DFT results

Zr₄Au₂C₃ (space group No. 166) / r²SCAN / B0 172 GPa